Simulation summary

1. monoclinic HfO2(001) between Ti3AlC(001) electrodes, added Y atom (bonded to 6 O at 2.16 to 2.46 Å and 1 Al at 3.41 Å; 2.9 Å into the monoclinic HfO2(001) from the electrode's outer plane) at Y on Hf's site (2.9 Å into the monoclinic HfO2(001) from the electrode's outer plane) in a stack: r2SCAN ΔSCF (remark: atoms' shifts narrowly missed their lab check; one small model of the interface; the stack's own moments are left out; a final state screened by an electron from the metal, up to 1 eV under the poorly screened one; the oxide's binding energies are probably too high) Fermi-referenced Y 3d binding energy of the solid minus the vacuum-referenced value for YF₃ gas -8.30 eV